TaW<sub>6</sub>, (10-10) thin film, approx. thickness: 10 Å, orientation: {541} (parent cubic basis), substitution: Mo for outermost W by r2SCAN => computed bandgap energy 0.00 eV
Rh<sub>4</sub>CuAl<sub>3</sub> (Pmmm, #47), Pt-for-Rh substitution (next to 8 Al and 6 Rh), site fraction 1/16 by HISS => D(E) averaged from about 0.4 eV below to about 0.4 eV above E<sub>F</sub> 0.228 states/eV per atom
K<sub>2</sub>NaBP<sub>2</sub> (C2/m, #12), neutral Na vacancy defect, 36 atoms per supercell by MS1 (remark: doubtful) => total magnetization of the cell 0.482 μ_B, maximum site-projected spin moment 0.073 μ_B
Ta<sub>7</sub>Nb<sub>7</sub>V<sub>7</sub>C<sub>13</sub>P (R3, #146) by HSE06 => D(E) averaged from about 0.4 eV below to about 0.4 eV above E<sub>F</sub> 0.345 states/eV per atom